First-principles data

When an InGa2Sb3(110) slab (space group No. 36) (4.3 Å thick film) is calculated with HSE06, the theoretical band gap is 1.95 eV. We ran HSE06 on a Mo2CSi(11-20) slab (space group No. 187) (7.4 Å thick film) and found that its theoretical band gap is 0.00 eV. We ran HSE12s on a freestanding sheet of V2Te3 (space group No. 12) (layer number N = 1) and found that its theoretical band gap is 0.00 eV. We ran r2SCAN on K4SrCd3Bi4 (space group No. 121) and found that its theoretical band gap is 0.34 eV. We ran HSE06 on a MgPd2(001) slab (space group No. 62) (8.1 Å thick film) and found that its theoretical band gap is 0.00 eV. We ran TPSSh on alpha-As2Te3 and found that its theoretical band gap is 0.81 eV. Experimentally, As2Te3 (C2/m) has a band gap of 1.0 eV (298 K). We ran HSE06 on a NbCoSi(001) slab (space group No. 129) (12.3 Å thick film) and found that its theoretical band gap is 0.00 eV. We ran HISS on a ScInZnSe3(110) slab (space group No. 63) (3.7 Å thick film) and found that its theoretical band gap is 2.44 eV. We ran PBEsol on the (0001) surface of IrRh3Cu3 (space group P63/m) (8.6 Å film) and found that its theoretical band gap is 0.00 eV. When the (110) surface of LaSb (space group P4/mmm) (8.8 Å film) is calculated with LDA, the theoretical band gap is 0.00 eV. Experimentally, bulk LaSb (NaCl type, Fm-3m) has a band gap of 0 eV (a metal, no gap). We ran sX-LDA on a Ga3AlBAs5(010) slab (space group No. 8) (5.8 Å thick film) and found that its theoretical band gap is 0.51 eV. We ran r2SCAN on LaCd3 (space group No. 194) and found that its theoretical band gap is 0.00 eV.